BiIn7Au4 [No. 38] (+2.4% isotropic strain within the (100) plane) was studied in PBEsol, where its density of states within about 0.4 eV of the Fermi energy equals 0.372 states/eV per atom.
Within PBEsol, ZrHfAl4C5 [No. 160] (-2% isotropic strain within the (0001) plane) is found to have a density of states within about 0.4 eV of the Fermi energy of 0.155 states/eV per atom, a total energy per atom referenced to zero strain of 14.74 meV/atom and an average in-plane stress (tensile positive) of -10.33 GPa.
Within r2SCAN+rVV10, ReMoS4 [No. 164] is found to have a density of states within about 0.4 eV of the Fermi energy of 0.430 states/eV per atom.
Within PBEsol, Co3Ru2Si10 [No. 166] is found to have a density of states within about 0.4 eV of the Fermi energy of 0.384 states/eV per atom.
Within GFN1-xTB (tight binding), Ti3SiSe8 [C2/m] (-2.4% biaxial strain in the (100) plane) is found to have a density of states within about 0.4 eV of the Fermi energy of 1.072 states/eV per atom, a total energy per atom referenced to zero strain of 9.450 meV/atom and an average in-plane stress (tensile positive) of -3.875 GPa.
Within LDA, W3VS4Te4 [P3m1] is found to have a density of states within about 0.4 eV of the Fermi energy of 0.228 states/eV per atom, a spin polarization near EF of -19.73 % and a max. atomic spin moment ms of 0.569 μB.
Within PBEsol, Al2V8C3N3 [No. 156] is found to have a density of states within about 0.4 eV of the Fermi energy of 0.586 states/eV per atom.
Al2Hf8C3N3 [No. 164] was studied in LDA, where its density of states within about 0.4 eV of the Fermi energy equals 0.345 states/eV per atom.